{"formula": "orthorhombic Ir₂SnSb", "sg": "Pmc2₁", "xc": "r2SCAN+rVV10, with independent particles", "thin-film extinction coefficient (k) at λ = 193 nm": 2.59, "Re(ñ) of the film at 193 nm": 1.97, "thickness giving an optical density (OD) of 3 at a wavelength of 193 nm [nm]": 40}
{"formula": "SnSi3", "sg": "P-4m2", "xc": "r2SCAN with the gap of HSE06, with independent particles", "thin-film extinction coefficient (k) at λ = 193 nm": 2.78, "Re(ñ) of the film at 193 nm": 0.97, "thickness giving an optical density (OD) of 3 at a wavelength of 193 nm [nm]": 40}
{"formula": "cubic Li₂AuGa", "sg": "F4̄3m", "xc": "r2SCAN, with independent particles", "thin-film extinction coefficient (k) at λ = 193 nm": 1.97, "Re(ñ) of the film at 193 nm": 0.95}
{"formula": "rhombohedral ordered Sr₀.₇₅Ca₀.₂₅Ge₂", "sg": "R32", "xc": "r2SCAN, with independent particles", "thin-film extinction coefficient (k) at λ = 193 nm": 2.07, "Re(ñ) of the film at 193 nm": 0.83}
{"formula": "monoclinic KVO₂(SO₄)", "sg": "P2₁/c", "xc": "r2SCAN+U with the gap of HSE06, with independent particles", "thin-film extinction coefficient (k) at λ = 193 nm": 0.60, "Re(ñ) of the film at 193 nm": 1.99}
{"formula": "cubic Sb₅Se₈", "sg": "F4̄3m", "xc": "r2SCAN+rVV10, with independent particles", "thin-film extinction coefficient (k) at λ = 193 nm": 1.99, "Re(ñ) of the film at 193 nm": 0.99}
{"formula": "chalcopyrite AgAlS2", "sg": "I-42d", "xc": "r2SCAN+rVV10 with the gap of HSE06, with independent particles", "thin-film extinction coefficient (k) at λ = 193 nm": 1.33, "Re(ñ) of the film at 193 nm": 2.64}
{"formula": "dolomite-type barium titanium borate", "xc": "r2SCAN with the gap of HSE06, with independent particles", "thin-film extinction coefficient (k) at λ = 193 nm": 0.80, "Re(ñ) of the film at 193 nm": 1.67}
{"formula": "tetragonal ordered InSb₀.₅As₀.₅", "sg": "P4̄m2", "xc": "r2SCAN+rVV10, with independent particles", "thin-film extinction coefficient (k) at λ = 193 nm": 2.25, "Re(ñ) of the film at 193 nm": 0.93, "thickness giving an optical density (OD) of 3 at a wavelength of 193 nm [nm]": 50}
{"formula": "parkerite-type Pd₃Bi₂Se₂", "xc": "r2SCAN, with independent particles", "thin-film extinction coefficient (k) at λ = 193 nm": 1.69, "Re(ñ) of the film at 193 nm": 1.33, "thickness giving an optical density (OD) of 3 at a wavelength of 193 nm [nm]": 65}
{"formula": "trigonal Al₄V₂O₉", "sg": "P3̄c1", "xc": "r2SCAN+U with the gap of HSE06, with independent particles", "thin-film extinction coefficient (k) at λ = 193 nm": 0.21, "Re(ñ) of the film at 193 nm": 2.15}
{"formula": "orthorhombic Ti₄ZnN₂", "sg": "Cmcm", "xc": "r2SCAN, with independent particles", "thin-film extinction coefficient (k) at λ = 193 nm": 1.82, "Re(ñ) of the film at 193 nm": 1.81}
{"formula": "tetragonal Ca₂Co₄Ge₃P", "sg": "P4mm", "xc": "r2SCAN+rVV10, with independent particles", "thin-film extinction coefficient (k) at λ = 193 nm": 1.64, "Re(ñ) of the film at 193 nm": 1.87}
{"formula": "tetragonal Sc₃MgCd₄", "sg": "P4/mmm", "xc": "r2SCAN, with independent particles", "thin-film extinction coefficient (k) at λ = 193 nm": 1.96, "Re(ñ) of the film at 193 nm": 0.76, "thickness giving an optical density (OD) of 3 at a wavelength of 193 nm [nm]": 59}
{"formula": "rhombohedral Bi₆RuO₁₂", "sg": "R3̄", "xc": "r2SCAN, with independent particles", "thin-film extinction coefficient (k) at λ = 193 nm": 1.49, "Re(ñ) of the film at 193 nm": 2.11}
{"formula": "tetragonal Sr₂CoScAsO₃", "sg": "P4/nmm", "xc": "r2SCAN, with independent particles", "thin-film extinction coefficient (k) at λ = 193 nm": 1.18, "Re(ñ) of the film at 193 nm": 2.29, "thickness giving an optical density (OD) of 3 at a wavelength of 193 nm [nm]": 88}
{"formula": "orthorhombic Ba₂Sn₂Bi", "sg": "Cmmm", "xc": "r2SCAN+rVV10, with independent particles", "thin-film extinction coefficient (k) at λ = 193 nm": 1.91, "Re(ñ) of the film at 193 nm": 1.04}
{"formula": "orthorhombic indium(III) molybdate", "sg": "Pbcn", "xc": "r2SCAN with the gap of HSE06, with independent particles", "thin-film extinction coefficient (k) at λ = 193 nm": 1.04, "Re(ñ) of the film at 193 nm": 2.53}
{"formula": "cubic LiTlIn₂", "sg": "Fm3̄m", "xc": "r2SCAN+rVV10, with independent particles", "thin-film extinction coefficient (k) at λ = 193 nm": 1.63, "Re(ñ) of the film at 193 nm": 0.20, "thickness giving an optical density (OD) of 3 at a wavelength of 193 nm [nm]": 76}
{"formula": "tetragonal Ag₂MnGeTe₄", "sg": "I4̄2m", "xc": "r2SCAN with the gap of HSE06, with independent particles", "thin-film extinction coefficient (k) at λ = 193 nm": 1.94, "Re(ñ) of the film at 193 nm": 1.79}
{"formula": "Ca2AlCrO5", "sg": "Ima2", "xc": "r2SCAN with the gap of HSE06, with independent particles", "thin-film extinction coefficient (k) at λ = 193 nm": 0.21, "Re(ñ) of the film at 193 nm": 2.14}
{"formula": "tetragonal In₂GaSn", "sg": "P4/mmm", "xc": "r2SCAN+rVV10, with independent particles", "thin-film extinction coefficient (k) at λ = 193 nm": 1.95, "Re(ñ) of the film at 193 nm": 0.15}
{"formula": "V2Ru3Si", "sg": "Cmmm", "xc": "r2SCAN, with independent particles", "thin-film extinction coefficient (k) at λ = 193 nm": 2.50, "Re(ñ) of the film at 193 nm": 1.32, "thickness giving an optical density (OD) of 3 at a wavelength of 193 nm [nm]": 44}
{"formula": "Fe2P-type Mn2P", "sg": "P-62m", "xc": "r2SCAN, with independent particles", "thin-film extinction coefficient (k) at λ = 193 nm": 1.87, "Re(ñ) of the film at 193 nm": 2.02}
{"formula": "cubic Y₃InN", "sg": "Pm3̄m", "xc": "r2SCAN, with independent particles", "thin-film extinction coefficient (k) at λ = 193 nm": 1.78, "Re(ñ) of the film at 193 nm": 1.12, "thickness giving an optical density (OD) of 3 at a wavelength of 193 nm [nm]": 63}
{"formula": "Rb2CuSb", "sg": "Cmcm", "xc": "r2SCAN+rVV10 with the gap of HSE06, with independent particles", "thin-film extinction coefficient (k) at λ = 193 nm": 1.40, "Re(ñ) of the film at 193 nm": 0.96, "thickness giving an optical density (OD) of 3 at a wavelength of 193 nm [nm]": 81}
{"formula": "monoclinic Na₂Er₂B₂SeO₁₀", "sg": "P2₁/c", "xc": "r2SCAN with the gap of HSE06, with independent particles", "thin-film extinction coefficient (k) at λ = 193 nm": 0.16, "Re(ñ) of the film at 193 nm": 1.84}
{"formula": "cubic Zr₆Co₁₆Ge₇", "sg": "Fm3̄m", "xc": "r2SCAN, with independent particles", "thin-film extinction coefficient (k) at λ = 193 nm": 1.90, "Re(ñ) of the film at 193 nm": 1.75}
{"formula": "NaIr2Ga2", "sg": "P4/nmm", "xc": "r2SCAN, with independent particles", "thin-film extinction coefficient (k) at λ = 193 nm": 1.29, "Re(ñ) of the film at 193 nm": 1.17, "thickness giving an optical density (OD) of 3 at a wavelength of 193 nm [nm]": 86}
{"formula": "Fe4Co5", "sg": "I4/mmm", "xc": "r2SCAN, with independent particles", "thin-film extinction coefficient (k) at λ = 193 nm": 1.45, "Re(ñ) of the film at 193 nm": 1.07, "thickness giving an optical density (OD) of 3 at a wavelength of 193 nm [nm]": 77}
{"formula": "rhombohedral Ca₃Ag₂Al₇", "sg": "R3̄m", "xc": "r2SCAN, with independent particles", "thin-film extinction coefficient (k) at λ = 193 nm": 1.81, "Re(ñ) of the film at 193 nm": 0.67, "thickness giving an optical density (OD) of 3 at a wavelength of 193 nm [nm]": 64}
{"formula": "rhombohedral LuTaC₂", "sg": "R3̄m", "xc": "r2SCAN, with independent particles", "thin-film extinction coefficient (k) at λ = 193 nm": 1.89, "Re(ñ) of the film at 193 nm": 2.29, "thickness giving an optical density (OD) of 3 at a wavelength of 193 nm [nm]": 55}